DFT results

HSE06 run on ScTiNi₂ (space group No. 123) (remark: doubtful: it includes the strain energy of another functional's geometry) finished: formation energy = -0.42 eV/atom